Task: estimate the RPBE result for diffusion of the pair of substitutional P and a vacancy on Ru sites along the Σ7 (321)[-111] symmetric tilt grain boundary in CsCl-type RuAl (remark: not checked against measurements; the defect's lowest form includes an antisite, and might come apart; a path might leave an antisite behind).
Answer: migration barrier (along [-111]) 2.67 eV, migration barrier (along [1-45]) 2.67 eV, migration barrier in the easiest direction minus the bulk's 0.42 eV and migration barrier in the easiest direction minus the bulk's, plus the segregation energy -2.10 eV

Q: What does optB86b-vdW on r²SCAN geometries give for vacancy-mediated Ag diffusion in Nb<sub>4</sub>N<sub>3</sub> (I4/mmm, no. 139) (replacing niobium, with a niobium-site vacancy as its partner) (remark: not checked against measurements; activation energies built on it missed their lab check)?
A: The migration barrier (within the (001) plane) is 3.50 eV, the upper bound on the migration barrier (in all three dimensions) is 4.39 eV and the top of the highest hop in which the guest moves (above the lowest guest-vacancy pair) is 1.92 eV.

Q: What does HSE give for Pd<sub>i</sub> migration in bromellite (BeO) (path: the lowest for long-range travel within one plane, charge 0) (remark: not checked against measurements)?
A: The migration barrier is 0.58 eV, the migration volume (positive if pressure raises the barrier) is 1.5 Å³, the slope of the migration barrier with tensile biaxial strain in the (001) plane is -22 meV/%, the slope of the migration barrier with tensile strain under uniaxial stress along [100] (minimum over orientations) is -47 meV/% and the slope of the migration barrier with tensile strain under uniaxial stress along [100] (maximum over orientations) is 51 meV/%.

Task: estimate the RPBE on r²SCAN geometries result for Ni<sub>i</sub> migration in Ti<sub>2</sub>CN (I4<sub>1</sub>/amd, no. 141) (alloy with an ordered atomic arrangement) (remark: not checked against measurements).
Answer: migration barrier (along [100]) 1.21 eV, migration barrier (in all three dimensions) 1.40 eV and solution energy at the highest saddle (against bulk Ni) 6.31 eV

Task: estimate the GGA-PBEsol result for diffusion of the pair of substitutional Si and a vacancy on Ta sites in bulk WC-type TaN (remark: not checked against measurements; not relaxed in its magnetic state).
Answer: migration barrier 3.64 eV

Q: What does optB86b-vdW on r²SCAN geometries give for Ge migration by the vacancy mechanism in VN (P-6m2) (on V's site, paired with a vacancy of V) (remark: not checked against measurements; a structure wasn't relaxed in its final electronic state; activation energies built on it missed their lab check)?
A: The migration barrier (within the (001) plane) is 2.71 eV, the upper bound on the migration barrier (in all three dimensions) is 2.95 eV and the top of the highest hop in which the guest moves (above the lowest guest-vacancy pair) is 0.46 eV.

Task: estimate the optB86b-vdW on r²SCAN geometries result for Cr migration by the vacancy mechanism in Re (P63/mmc) (on Re's site, paired with a vacancy of Re) (remark: not checked against measurements).
Answer: migration barrier (in all three dimensions) 1.47 eV, top of the highest hop in which the guest moves (above the lowest guest-vacancy pair) 1.14 eV and solute-vacancy binding energy (positive if they attract) 0.08 eV

Q: What does optB86b-vdW on r²SCAN geometries give for Cd migration by the vacancy mechanism in ZrN (Fm-3m) (on N's site, paired with a vacancy of N) (remark: not checked against measurements; activation energies built on it missed their lab check)?
A: The migration barrier (in all three dimensions) is 3.43 eV and the top of the highest hop in which the guest moves (above the lowest guest-vacancy pair) is 2.43 eV.

Task: estimate the PBEsol on r²SCAN geometries result for Zn migration by the interstitial mechanism in Ta5N6 (P63/mcm) (remark: not checked against measurements; a lower path may be missing; may be a little too low, as the path may rely on the cell's periodic images).
Answer: migration barrier (within the (001) plane) 4.12 eV, upper bound on the migration barrier (in all three dimensions) 8.26 eV and solution energy at the highest saddle (against bulk Zn) 6.51 eV

Task: estimate the RPBE on r²SCAN geometries result for Ge migration by the vacancy mechanism in ScAl (Pm-3m) (starting from Ge on Sc's site and a vacancy of Sc, whose lowest pair has Ge moved to Al's site) (remark: not checked against measurements; an upper bound; activation energies built on it missed their lab check).
Answer: migration barrier (in all three dimensions) 1.18 eV and top of the highest hop in which the guest moves (above the lowest guest-vacancy pair) 0.89 eV

Task: estimate the GGA-PBEsol result for diffusion of the pair of substitutional B and a vacancy on Si sites along the (211) twin boundary in C11b WSi2 (remark: not checked against measurements).
Answer: migration barrier (along [1-20]) 1.89 eV, migration barrier (along [21-5]) 1.89 eV and migration barrier in the easiest direction minus the bulk's 1.20 eV

Task: estimate the r²SCAN result for the Pd adatom on MnP-structured PdSi(100) with Si termination (ideal, unreconstructed surface) (remark: this method missed its lab check on pure metals' adatoms; its lowest form is Pd on Si's site plus Si adatom; a lower path may exist; a lower form of the defect may exist; may not be converged with the cell's size; another, rearranged cut of this plane is lower; this ideal face wouldn't be stable in equilibrium).
Answer: migration barrier (across [010]) 0.65 eV, activation energy of diffusion, formation plus migration (across [010], stoichiometric crystal at 300 °C) 1.00 eV, migration barrier counted from the lowest metastable state on its path (across [010]) 0.45 eV and saddle-point energy relative to the unreconstructed defect (across [010]) 0.45 eV

Task: estimate the RPBE result for diffusion of the pair of substitutional Cu and a vacancy on N sites along the Σ13 (510)[001] symmetric tilt grain boundary in rock-salt TiN (remark: not checked against measurements).
Answer: migration barrier (along [001]) 2.55 eV

Task: estimate the RPBE on r²SCAN geometries result for vacancy-mediated La diffusion in Ti<sub>2</sub>AlN (P6<sub>3</sub>/mmc, no. 194) (replacing aluminum, with an aluminum-site vacancy as its partner) (remark: not checked against measurements; activation energies built on it missed their lab check).
Answer: migration barrier (within the (001) plane) 1.13 eV and top of the highest hop in which the guest moves (above the lowest guest-vacancy pair) 1.13 eV

Task: estimate the r²SCAN result for Cu migration by the interstitial mechanism in TiSi (Pnma) (axes b < c < a) (remark: not checked against measurements).
Answer: migration barrier (along [010]) 2.16 eV, migration barrier (in all three dimensions) 2.53 eV and solution energy at the highest saddle (against bulk Cu) 4.77 eV